Relaxed structures from a DFT study of Sn substituting for Al at the (211) twin boundary in θ-CuAl2

They can include metastable forms and reference structures, such as a clean host or a free molecule. Learned potentials proposed many of the starting structures, and made any amorphous part.

A bicrystal and its third vector (Al95Cu48Sn), relaxed in r2SCAN:
144
Lattice="6.8402 -4.8015 0.0025 1.689 9.603 0.0006 0.0103 0 28.201" pbc="T T T"
Cu 1.47 2.068 0.716
Cu 2.316 6.871 0.716
Al 4.468 -0.751 1.019
Al 5.311 4.051 1.021
Al 5.981 -3.621 1.317
Al 6.827 1.178 1.316
Al 1.546 -0.376 1.492
Al 2.39 4.425 1.491
Al 3.809 1.878 1.705
Al 4.654 6.68 1.706
Cu 6.796 -1.257 1.823
Cu 7.64 3.544 1.823
Cu 5.33 0.29 3.062
Cu 6.174 5.09 3.064
Al 1.463 2.045 3.266
Al 2.308 6.847 3.266
Al 5.315 -2.192 3.712
Al 3.005 -0.579 3.685
Al 6.161 2.609 3.713
Al 3.848 4.223 3.683
Al 7.637 -0.099 4.016
Al 8.48 4.702 4.018
Cu 3.808 1.753 4.244
Cu 4.652 6.555 4.247
Cu 2.288 3.204 5.41
Cu 3.131 8.004 5.415
Al 5.298 0.218 5.617
Al 6.14 5.016 5.62
Al 6.791 -2.442 5.946
Al 7.635 2.359 5.951
Al 2.301 0.741 6.057
Al 3.147 5.541 6.062
Al 3.796 -1.896 6.363
Al 4.637 2.901 6.367
Cu 7.637 -0.117 6.574
Cu 8.48 4.686 6.577
Cu 5.282 -3.448 7.744
Cu 6.13 1.357 7.747
Al 2.279 3.13 7.969
Al 3.123 7.937 7.973
Al 6.104 -1.117 8.341
Al 3.776 0.495 8.294
Al 4.623 5.301 8.309
Al 6.965 3.683 8.365
Al 0.789 1.004 8.719
Al 1.629 5.806 8.713
Cu 3.774 -1.966 8.913
Cu 4.621 2.834 8.92
Cu 2.279 -0.528 10.13
Cu 3.121 4.275 10.117
Al 5.291 -3.465 10.283
Al 6.098 1.308 10.291
Al 0.751 3.398 10.54
Al 1.633 8.217 10.577
Al 3.167 1.771 10.744
Al 4.012 6.614 10.763
Al 5.505 4.021 11.024
Al 4.603 -0.805 11.066
Cu 0.793 0.939 11.294
Cu 1.602 5.747 11.256
Cu 6.092 -2.329 12.361
Cu 6.936 2.48 12.352
Al 2.261 -0.644 12.728
Sn 3.034 4.062 12.838
Al 6.868 -0.043 12.936
Al 7.804 4.725 12.988
Al 4.73 1.684 13.063
Al 5.54 6.544 13.071
Al 2.351 6.842 13.373
Al 1.386 1.879 13.491
Cu 4.578 -0.712 13.659
Cu 5.497 4.117 13.678
Cu 6.22 -2.061 14.835
Cu 7.096 2.724 14.825
Al 3.238 0.774 15.144
Al 4.13 5.61 15.191
Al 2.573 8.432 15.45
Al 6.163 0.392 15.589
Al 1.636 3.607 15.574
Al 7.014 5.178 15.609
Al 3.918 -1.835 15.842
Al 4.761 2.936 15.834
Cu 1.775 6.061 15.942
Cu 0.898 1.255 15.985
Cu 2.387 -0.28 17.195
Cu 3.238 4.518 17.192
Al 6.246 -2.032 17.406
Al 7.102 2.753 17.387
Al 4.723 0.584 17.801
Al 5.565 5.386 17.814
Al 3.245 7.001 17.845
Al 2.41 2.189 17.87
Al 0.073 0.092 18.156
Al 0.928 4.909 18.153
Cu 3.909 -1.742 18.38
Cu 4.76 3.054 18.374
Cu 5.43 -3.197 19.545
Cu 6.276 1.602 19.544
Al 3.267 4.59 19.748
Al 2.421 -0.207 19.752
Al 0.928 2.45 20.088
Al 1.772 7.252 20.082
Al 5.415 -0.73 20.191
Al 6.26 4.067 20.19
Al 3.927 1.908 20.499
Al 4.768 6.708 20.497
Cu 0.082 0.122 20.711
Cu 0.93 4.925 20.71
Cu 2.438 3.457 21.88
Cu 3.281 8.257 21.879
Al 5.442 -3.126 22.102
Al 6.286 1.674 22.103
Al 3.943 -0.485 22.439
Al 4.789 4.316 22.437
Al 1.606 1.129 22.492
Al 2.45 5.931 22.495
Al 6.933 -0.995 22.849
Al 7.777 3.806 22.849
Cu 3.947 1.981 23.048
Cu 4.791 6.782 23.046
Cu 5.439 0.542 24.257
Cu 6.284 5.344 24.256
Al 2.45 3.505 24.414
Al 3.295 8.305 24.414
Al 6.936 -3.385 24.698
Al 7.78 1.416 24.701
Al 4.565 -1.785 24.898
Al 5.409 3.017 24.899
Al 3.111 0.813 25.182
Al 3.957 5.616 25.183
Cu 6.944 -0.904 25.405
Cu 7.789 3.897 25.404
Cu 1.627 2.348 26.467
Cu 2.472 7.15 26.468
Al 5.468 0.676 26.847
Al 6.312 5.478 26.845
Al 0.75 0.091 27.122
Al 1.595 4.892 27.122
Al 3.023 -1.716 27.173
Al 3.867 3.086 27.172
Al 6.216 -1.973 27.482
Al 7.06 2.829 27.482
Cu 3.125 0.712 27.745
Cu 3.969 5.514 27.746

A bicrystal and its third vector (Al47Cu24Sn), relaxed in r2SCAN:
72
Lattice="7.6847 0 0.0017 0.8445 4.8015 -0.0041 0.006 -0.025 28.3237" pbc="T T T"
Cu 1.466 2.059 0.712
Al 5.313 4.05 1.017
Al 6.825 1.169 1.316
Al 2.384 4.416 1.485
Al 3.805 1.875 1.705
Cu 7.637 3.534 1.828
Cu 5.325 0.281 3.066
Al 1.456 2.032 3.266
Al 6.159 2.6 3.718
Al 3.843 4.212 3.684
Al 8.477 4.693 4.022
Cu 3.805 1.743 4.248
Cu 2.285 3.19 5.416
Al 5.294 0.204 5.625
Al 7.633 2.344 5.954
Al 2.302 0.727 6.067
Al 4.636 2.892 6.376
Cu 8.481 4.672 6.585
Cu 6.127 1.344 7.755
Al 2.277 3.117 7.983
Al 3.775 0.487 8.307
Al 6.955 3.675 8.36
Al 0.786 0.991 8.727
Cu 4.621 2.826 8.934
Cu 3.116 4.266 10.14
Al 6.118 1.319 10.308
Al 0.753 3.404 10.562
Al 3.177 1.774 10.754
Al 5.49 4.006 11.055
Cu 0.776 0.96 11.294
Cu 6.929 2.48 12.393
Sn 3.028 4.053 12.874
Al 7.695 4.761 12.946
Al 4.729 1.684 13.138
Al 1.366 1.918 13.55
Cu 5.468 4.085 13.755
Cu 7.047 2.671 14.906
Al 3.256 0.786 15.274
Al 6.145 0.339 15.664
Al 1.611 3.554 15.688
Al 4.759 2.933 15.933
Cu 0.888 1.196 16.057
Cu 3.225 4.477 17.291
Al 7.079 2.707 17.492
Al 4.715 0.538 17.896
Al 2.39 2.142 17.973
Al 0.06 0.042 18.259
Cu 4.744 3.011 18.478
Cu 6.26 1.554 19.646
Al 3.253 4.545 19.855
Al 0.916 2.403 20.193
Al 6.242 4.022 20.297
Al 3.911 1.859 20.605
Cu 0.069 0.075 20.818
Cu 2.425 3.408 21.99
Al 6.271 1.628 22.211
Al 4.775 4.266 22.548
Al 1.591 1.08 22.602
Al 7.762 3.759 22.958
Cu 3.932 1.932 23.161
Cu 5.428 0.493 24.37
Al 2.44 3.459 24.528
Al 7.77 1.372 24.809
Al 5.403 2.966 25.009
Al 3.103 0.764 25.3
Cu 7.778 3.85 25.52
Cu 1.619 2.303 26.583
Al 5.461 0.627 26.959
Al 0.749 0.042 27.229
Al 3.86 3.037 27.288
Al 7.057 2.779 27.605
Cu 3.12 0.663 27.864
